* p(2×2) asymmetric-dimer reconstruction of clean Si(100), C atom (in CH3; bonded to 3 H, and to Si of the surface) of reacted AlMe3 (split into C2H6Al (on Si) and CH3 (on Si)), coverage 0.85 per nm²: HSE06 ΔSCF on r2SCAN+rVV10 geometries (remark: not checked against measurements; other products may be lower) chemical shift of the carbon 1s binding energy relative to carbon bound to 3 H and Al in vapour-phase trimethylaluminium -0.57 eV
* silicon substituted on the Al sublattice at the symmetric (101)[010] tilt grain boundary in θ-CuAl2, 1.08 solute atoms per nm²: PBEsol + Landauer transport (remark: the same calculation in r2SCAN missed its lab check on pure metals' clean boundaries; a lower structure of the clean boundary exists; may not be converged) Δγ_GB (specific resistance change from the clean GB) 0.029 fΩ m², RA product 0.666 fΩ m², R̄ 40.2 %, areal Landauer conductance 0.6041 ×10¹⁵ S/m²
* InGaZnO4 quenched into the amorphous state at 270 K ps⁻¹, O atom (bonded to 1 Ga and 2 Zn; 2.83 Å from the defect) at interstitial H (charge -1; as H on metal; nearest metals In at 1.7 Å, Zn at 3.0 Å, Ga at 3.2 Å, Zn at 3.4 Å and Zn at 3.5 Å): HSE06 on r2SCAN geometries (remark: such values missed their lab check; a learned potential made the glass; usually not the lowest form at this charge) ¹⁷O quadrupolar coupling constant C_Q 4.90 MHz
* amorphous SiO2 with 4.1 OH per nm², reaction O-SiHMe(OEt)* + H2O → O-SiHMe(OH)* + EtOH (co-reactant's ligand exchange; following O-H* + SiHMe(OEt)2 → O-SiHMe(OEt)* + EtOH; the grafted Si is bonded to one O of the surface), 1.45 nm² cell: rev-vdW-DF2//r2SCAN+rVV10 (remark: r2SCAN+rVV10 missed its lab check on barriers; one patch of a glass that a learned potential made) transition-state energy relative to the adsorbed state 0.95 eV, apparent barrier referenced to separated reactants 0.50 eV, E_a,rev (from adsorbed products) 0.65 eV
* CsCl-type RhIn in Pm-3m, r2SCAN structure: HSE06 + Boltzmann transport with a constant mean free path (remark: not checked against measurements; the lattice has imaginary phonons at 295 K in one or more functionals) three-axis average of the transverse orbital MR at a field-mean free path product of 100 T nm 0.70 %, three-axis average of the transverse orbital MR at a field-mean free path product of 1000 T nm 28 %, ordinary (orbital) longitudinal magnetoresistance averaged over three axes at a field–mean-free-path product of 100 T nm 0.076 %, ordinary (orbital) longitudinal magnetoresistance averaged over three axes at a field–mean-free-path product of 1000 T nm 1.7 %
* a-GaZnO (Ga:Zn = 5:1), Ga atom (neighbours O at 1.91, 1.92, 2.00 and 2.02 Å; nearest metal Ga at 2.87 Å; 1.79 Å from the defect) with the most spin in its sphere at an O vacancy (charge +1; the missing O was bonded to 2 Ga and 1 Zn; nearest metals Ga at 1.8 Å, Ga at 2.1 Å, Zn at 2.4 Å, Ga at 2.8 Å and Ga at 3.2 Å): LAK on r2SCAN geometries (remark: a learned potential made the glass; this form is never the stable one in HSE06) s-channel spin population in the atom's projector augmented-wave sphere 0.125 electrons, p component of the local spin magnetization in the PAW sphere 0.066 electrons, on-site d spin population (PAW sphere) 0.004 electrons
* bare Cu(111), reaction toluidine → C7H8N* + H* (by C-H scission; toluidine = p-toluidine), 0.88 nm² cell: r2SCAN+rVV10 d_TS(C–H) of the bond cleaved in the reaction 1.84 angstrom, lower bound on the imaginary frequency of the transition state 296 cm^-1, ΔE_ZPE of the transition state with respect to the isolated reactants -0.20 eV
* reaction HF* → F* + H* on Ni/Si-terminated NiSi(010) (axes b < a < c): rev-vdW-DF2 (remark: this method missed its lab check; the saddle is mainly another motion than the bond's breaking) barrier height from the adsorbed reactant to the transition state 0.06 eV, E_TS − E(gas-phase reactant) -0.15 eV
* isolated slab with 2 metal-atom layers built from bulk ferroelectric Pca21 HfO2 in the (001) orientation, polar axis c, with 2 × (O replaced by 2 F) on each face per 26 Å² cell, faces named by its polarization as cut: PBEsol on r2SCAN+rVV10 geometries (remark: not checked against measurements) E_rel of the parent crystal (reference: bulk monoclinic P21/c) 60.0 meV per cation
* oxidation of the Si–Si bond in the silicon cluster model SiHF2-SiH3 by HO2⁻ in aqueous solution, 3 further explicit waters, etchant at 1 mol/L, multistep oxidation: ωB97M-V/SMD//B3LYP-D4 (remark: this method missed its lab check) electronic energy ΔE of the prereaction complex referenced to the free reactants -37.0 kJ mol⁻¹, electronic energy ΔE of the first intermediate (an adduct) with the separated reactants as zero -56.5 kJ mol⁻¹, electronic energy of the second transition state relative to the separated reactants (Si-O forms and Si-O breaks) -41.5 kJ/mol, electronic energy of the second intermediate relative to the separated reactants (with the bond whole) -55.3 kJ/mol, electronic energy of the third intermediate (an adduct) with respect to the isolated reactants -112.8 kJ mol⁻¹, electronic energy of the fourth transition state relative to the separated reactants (Si-O forms, Si-Si breaks and O-O breaks) -72.5 kJ/mol
* bare Ru(0001), HfCl4 adsorbed on a full inhibitor layer of HCOOH (bound by HCOOH → CHO2* + ½ H2; 7.6 per nm²), less one molecule per cell,, 1.57 nm² cell, gas at 10 Pa: transition-state theory on r2SCAN+rVV10 (remark: not checked against measurements; the inhibitors move aside, over an unknown barrier; with estimated vibrations) common logarithm of the fraction of sites occupied by the intact molecule at equilibrium at 250 °C, disregarding reactions 0.0
* substrate-free ZrO2 film 8 cation layers thick, cut parallel to the (010) plane of the monoclinic P21/c crystal, bare: one-shot HSE06 on r2SCAN+rVV10 orbitals and geometries (remark: not checked against measurements) surface energy per unit area (mean of both faces) 1.32 J/m2, E − E(bulk monoclinic P21/c) 275.5 meV per cation
* splitting of Al(CH3)3* into Al(CH3)2* and CH3* on the (110) face of molybdenum with preadsorbed bromine at 5.3 × 10¹⁴ cm⁻², 1.12 nm² cell: RPBE//rev-vdW-DF2 (remark: the layer rearranges into a higher form than its reference, and a lower one may exist; an adsorbed state may be short-lived; the reactant is unbound in this method, so this means little) barrier height from the adsorbed reactant to the transition state 0.21 eV
* gas-phase dissociative ionization e⁻ + CuCl(py) → Cu(py) + Cl⁺ + 2 e⁻, py: pyridine: B2GP-PLYP-D3(BJ)//ωB97X-D3(BJ) (remark: not checked against measurements) thermodynamic threshold (T = 0 K) 17.95 eV
* Si2W in I4/mmm, tetragonal, substitutional La on the Si site: RPBE on r2SCAN geometries (remark: not checked against measurements; may not be converged with the cell's size) defect formation energy of dissolved La, chemical potentials fixed by bulk La and bulk Si 5.48 eV
* Rh(PF3)3* → Rh(PF3)2* + PF3* on Rh(111): harmonic transition-state theory on optB88-vdW//rev-vdW-DF2 (remark: the same calculation in rev-vdW-DF2 missed its lab check on barriers; a bond is so stretched that an adsorbate may be little more than its pieces; the path may not begin at the reactant's pose; no saddle, as the path falls straight to the products) log10 k_fwd (s⁻¹) at 200 °C 12.8, log10 k_fwd (s⁻¹) at 300 °C 12.8, log10 k_fwd (s⁻¹) at 400 °C 12.7